Computed values

C6H5IN2 (P-1) by rVV10 => volume 13.2 Å³/atom